First-principles data

[RPA@r2SCAN] Ba2PdSe [R-3m, No. 166]: formation energy = -1.40 eV per atom
[SevenNet-l3i5 (machine-learned potential)] Mg2SbN3 [C2/c]: formation energy = -0.43 eV per atom
[MACE-MPA-0 (machine-learned potential)] Ti4Mg3 [I4/mmm]: formation energy = 0.02 eV per atom
[PET-OMat-S+D3(BJ) (machine-learned potential)] Rb2SCl4Br2 [I4/mmm, No. 139]: formation energy = -1.27 eV per atom
[MACE-MPA-0 (machine-learned potential)] Ag2Te3 [Fdd2]: formation energy = -0.02 eV per atom
[r2SCAN meta-GGA] Hg5CrNi2O8 [P4/mmm, No. 123]: formation energy = -0.57 eV per atom
[r2SCAN meta-GGA] Ta2FeSi2 [P4/mbm]: formation energy = -0.39 eV per atom
[SG4] ZrTa3C3Si [R3m, No. 160] (remark: doubtful: it includes the strain energy of another functional's geometry): formation energy = -0.66 eV per atom
[rSCAN] BaLa2O2 [I4/mmm, No. 139] (remark: doubtful: it includes the strain energy of another functional's geometry): formation energy = -2.47 eV per atom
[r2SCAN meta-GGA] Fe5Sn [P-3m1, No. 164]: formation energy = 0.04 eV per atom
[PET-MAD-S 1.6 (machine-learned potential)] chalcopyrite-type zinc tin antimonide: formation energy = -0.11 eV per atom
[HSE06 hybrid DFT] Cd2InSbO6 [R3]: formation energy = -1.41 eV per atom
[r2SCAN meta-GGA] Zn4As [Pm-3m, No. 221]: formation energy = 0.55 eV per atom
[DFT (PBEsol)] CsKMoBr6 [F-43m, No. 216]: formation energy = -1.27 eV per atom
[r2SCAN+D3(BJ)] C4H9AsO4S [Pc, No. 7]: formation energy = -0.46 eV per atom
[RPA@r2SCAN] CuAl [P-6m2, No. 187]: formation energy = -0.01 eV per atom; vs experimental value: CuAl (η2, C2/m): formation enthalpy -39.9 kJ/mol, or -0.207 eV/atom
[SevenNet-l3i5 (machine-learned potential)] ditantalum pentoxide [Cmmm, No. 65]: formation energy = -2.84 eV per atom; vs experimental value: Ta2O5 (phase not stated): formation enthalpy -2090.9 kJ/mol, or -3.0958 eV/atom (298 K)
[DFT (PBEsol)] HfZrTaO6 [Cmmm, No. 65]: formation energy = -3.18 eV per atom
[DFT (PBEsol)] Ti3WCN2 [Imm2, No. 44]: formation energy = -1.22 eV per atom
[r2SCAN meta-GGA] ordered Cs0.5Rb0.5NaSe0.5S0.5 [Amm2, No. 38]: formation energy = -1.30 eV per atom
[r2SCAN meta-GGA] ZrTa7C4 [Pm, No. 6]: formation energy = -0.69 eV per atom
[MACE-MPA-0 (machine-learned potential)] KLi2LaBr6 [R3, No. 146]: formation energy = -1.90 eV per atom
[HSE06 hybrid DFT] Ag7Cu [I4/mmm, No. 139]: formation energy = 0.03 eV per atom
[optB86b-vdW] Rh3Ni2 [R-3m, No. 166] (remark: doubtful: it includes the strain energy of another functional's geometry): formation energy = 0.06 eV per atom